Simulation summary

formula & case & method & principal component of A(¹⁷O) with the smallest absolute value [MHz] & ¹⁷O HFC principal value Aii (second largest in magnitude) [MHz] & largest-magnitude principal value of the ¹⁷O hyperfine tensor [MHz] & core spin-polarisation contribution to A_iso(¹⁷O) [MHz] \\
\hline
rock-salt magnesium monoxide & defect pair of boron substituting for magnesium and fluorine substituting for oxygen, charge +1, spin 1/2, about Cs symmetry, nucleus: O with 1 B at 1.51 Å and 5 Mg at 2.09 to 2.46 Å, 1.51 Å from the atom with the most spin & HSE06 & -42.2 & -42.5 & -58.4 & 2.51 \\